Calculations on ilmenite-type VCuO₃ in No. 148 with DFT-r2SCAN yield a density of 5.47 g/cm³ and a cohesive energy of 5.33 eV/atom. With optB86b-vdW, we obtain for GeAsP in No. 26 a volume of 23.6 Å³/atom.